DFT results

Compound  Symmetry  System  Functional  Result
tetragonal ordered K0.5Rb0.5H  P4/mmm, #123  -  PET-OMat-S (machine-learned potential)  incompressibility 14 GPa
monoclinic AlGa2BN4  Cm, #8  at 5 GPa  PBEsol  a 10.97 angstrom; length of lattice vector b 2.995 angstrom; unit cell dimension c 5.190 angstrom; ρ_calc 5.107 g/cc; ⟨dNN⟩ 1.731 angstrom; mean Al-site bond distance (CN = 4) 1.853 angstrom
orthorhombic GeAs2STe3  Imm2, #44  -  PBE  ρ_calc 5.426 g/cc; ⟨dNN⟩ 2.568 angstrom; a 5.718 angstrom; length of lattice vector b 5.759 angstrom; unit cell dimension c 11.85 angstrom; average As-site bond length (first coordination sphere) 2.839 angstrom
Ga2AlSb3  I-4m2  -  r²SCAN+D3(BJ)  average volume per atom 29 Å3/atom